First-principles data

[GGA-PBEsol] SnSeTe(100) surface [C2/m], slab thickness = 5.8 Å: IP = 5.56 eV
[GGA-PBEsol] MnMgGe(100) surface [P4/nmm], slab thickness = 5.7 Å: specific surface energy = 1.49 J m⁻²
[GGA-PBEsol] Al4AgLaGe2 [R-3m]: average DOS within approximately ±0.2 eV of the Fermi level = 0.240 states/eV per atom, shear modulus (VRH average) = 42.63 GPa, Hill-averaged Young's modulus = 108.9 GPa, elastic stiffness c11 = 146.0 GPa, elastic stiffness c12 = 51.99 GPa, elastic stiffness c13 = 48.92 GPa
[r²SCAN] Ir3Cr [Pm-3m], Pt_Ir, site fraction 1/24: average DOS within approximately ±0.4 eV of the Fermi level = 0.679 states/eV per atom, spin polarisation near the Fermi level = 36.13 %, cell spin magnetic moment = 11.46 μB, largest local spin magnetic moment μ_spin = 2.427 μB